First-principles data

We ran spin-polarised G0W0@HSE06 on ZnCr(BO3)2 (R-3) (start: HSE06) and found that its energy of the lowest unoccupied d state relative to the CBM (G0W0 on HSE06) is 0.00 eV.